Compound & Symmetry & Functional & Result \\
\hline
Ag4TeSe & No. 15 & r²SCAN & average Bader volume of Ag 20.1 Å3; average Bader volume of Te 28.9 Å3; average Bader volume of Se 24.0 Å3 \\
Sr2Mg(BO3)2 & No. 166 & r²SCAN & average Bader volume of Sr 15.9 Å3; average Bader volume of Mg 4.5 Å3; average Bader volume of B 1.5 Å3; average Bader volume of O 14.1 Å3 \\